Sr₃SeS₂ (space group Immm), positive charge carriers (holes) / HSE06 + spin-orbit coupling / thermopower at 900 K for a doping level of 1e+18 cm⁻³: 686 μV K⁻¹ / thermopower at 900 K for a doping level of 1e+19 cm⁻³: 489 μV K⁻¹ / thermopower at 900 K for a doping level of 1e+20 cm⁻³: 297 μV K⁻¹ / thermopower at 900 K for a doping level of 1e+21 cm⁻³: 141 μV K⁻¹